Computed values

* CrInZn2O5 (P63/mmc): r2SCAN magnetization M 0.33 Bohr magnetons per atom
* SnVSe2S2 (P3m1), -4.5% uniaxial strain along [1-100], other dimensions held: LDA magnetization M 0.17 Bohr magnetons per atom
* MoV2Ba3O9 (P1): PBE+U magnetization M 0.27 Bohr magnetons per atom
* GaCrSr3O6 (R-3c): PBE+U magnetization M 0.00 Bohr magnetons per atom
* VLaCsO4 (P4/nmm): PBE+U magnetization M 0.00 Bohr magnetons per atom
* VWHf2O8 (Cmmm): optB88-vdW magnetization M 0.25 Bohr magnetons per atom
* FeLaO3 (P3m1), on the lattice of LaScO3: PBE magnetization M 1.00 Bohr magnetons per atom; vs experimental value: unstrained FeLaO3 (orthorhombic perovskite, Pnma): saturation moment per atom 0.0088 μB (single crystal, in a saturating field, weak ferromagnetic moment of canted antiferromagnet, bulk)
* Ti2CoCu (P4/mmm), +0.5% biaxial strain in the (100) plane: PBEsol (remark: doubtful) magnetization M 0.08 Bohr magnetons per atom